First-principles data

Within r2SCAN meta-GGA, Cu-for-Al substitution at the Σ5 (210)[001] symmetric tilt grain boundary in RuAl of CsCl type (substituting for Al 0.2 Å from the boundary plane, one solute atom per 1.19 nm²) (remark: not checked against measurements) is found to have a segregation energy from substitutional solution in the RuAl bulk (negative when the solute is bound) of -0.14 eV.